Simulation summary

1. cubic perovskite barium plutonate: r²SCAN+U largest spin moment within a sphere 3.55 μB
2. C15H13ClN2O2 (Cc): r²SCAN+rVV10 nearest neighbours (C–Cl) 1.74 Å
3. Rb2MnBrCl5 (I4mm): r²SCAN+U+rVV10 energy of formation -1.61 eV per atom
4. K2ThGeTe4 (P2/m): r²SCAN+rVV10 volume 35.4 Å³ per atom
5. Sc4Au5Al (P4/mmm): r²SCAN field gradient Vzz (Al) -1.72 ×10²¹ V/m², field gradient's asymmetry (Al) 0.00, quadrupole coupling size (Al) 6.10 MHz, highest NQR line (Al) 1.83 MHz
6. YMnRu (Imma): r²SCAN nearest neighbours (Mn–Mn) 2.59 Å, nearest neighbours (Mn–Ru) 2.69 Å, nearest neighbours (Y–Ru) 3.08 Å
7. chromium dinitride (CrN2) (P-6m2): r²SCAN bulk over shear modulus 1.37, longitudinal sound speed 11.0 km/s, transverse sound speed 6.67 km/s, mean sound speed 7.36 km/s, Debye temperature 1107 K, minimum lattice thermal conductivity 3.4 W/(m K)
8. ZrIr5Al4 (P4/mmm): r²SCAN states at the Fermi level per eV per atom of its element (Zr 4d) 0.74, states at the Fermi level per eV per atom of its element (Ir 5d) 0.17, states at the Fermi level per eV per atom of its element (Al 3p) 0.063
9. SrPd(SO4)2 (R-3): r²SCAN electron density of states mass 15 m_e, effective density of conduction states at 300 K 1.5e+21 per cm³, distance to the next conduction band of its spin 0.01 eV, hole mass 5.3 m_e, hole density of states mass 6.7 m_e, effective density of valence states at 300 K 4.3e+20 per cm³
10. BaFeH2P3O11 (P1): r²SCAN+U mean Bader basin volume (Ba) 24.5 Å³, mean Bader basin volume (Fe) 7.5 Å³, mean Bader basin volume (H) 1.3 Å³, mean Bader basin volume (P) 2.8 Å³, mean Bader basin volume (O) 15.4 Å³
11. Ni2Rh3Ir2 (P-1): r²SCAN elastic constant (C11) 473 GPa, elastic constant (C12) 160 GPa, elastic constant (C13) 148 GPa, elastic constant (C22) 458 GPa, elastic constant (C23) 184 GPa, elastic constant (C33) 490 GPa
12. ZrCu4Al (P6/mmm): r²SCAN energy of formation -0.17 eV per atom
13. γ-BiB3O6 (P21/c): r²SCAN shifted to the HSE06 gap onset of direct absorption at 1 per μm 5.24 eV, calculated onset above band gap 0.31 eV, onset of direct absorption at 10 per μm 5.75 eV, direct absorption at 589 nm 0.00 per μm, efficiency of an ideal solar cell 0.5 μm thick by direct absorption 0.0 %
14. C21H44LiN3Si2 (P1): r²SCAN+rVV10 mean Bader basin volume (Li) 3.5 Å³, mean Bader basin volume (Si) 4.1 Å³, mean Bader basin volume (C) 9.4 Å³, mean Bader basin volume (N) 14.3 Å³, mean Bader basin volume (H) 7.1 Å³
15. MnGaRhO6 (P42nm): r²SCAN+U quadrupole coupling size (Ga) 9.93 MHz, highest NQR line (Ga) 5.15 MHz, field gradient Vzz (Rh) 14.9 ×10²¹ V/m², field gradient's asymmetry (Rh) 0.03
16. CaZr4S8 (R-3m): r²SCAN electrons per atom (filled shells, Zr 4d) 2.7, electrons per atom (filled shells, S 3p) 4.7, band centre from the Fermi level (filled shells, S 3p) -3.99 eV